r2SCAN+rVV10 run on a shorted capacitor of polar (Pca21) Hf0.5Zr0.5O2 (001) between N-ended HfN(111) electrodes, 8 cation planes thick, ordered alloy, rock-salt HfN strained to fit the film, abrupt single-domain model, polarization counted from cubic fluorite, at the interface that the polarization points away from (remark: not checked against measurements; the electrode is strained by up to 5.3%; an electrode reconstructed) finished: 2D density of O(film)···Hf(electrode) close contacts = 7.6 per nm², shortest distance from a film oxygen atom to an electrode hafnium atom = 2.17 Å, mean separation of film O and electrode Hf atoms in contact across the interface = 2.20 Å, contact density N/A for Hf(film)–Hf(electrode) pairs = 5.0 per nm², shortest interatomic distance between hafnium in the film and hafnium in the electrode = 3.24 Å, Hf–Hf distance averaged over contacts spanning the film–electrode interface = 3.68 Å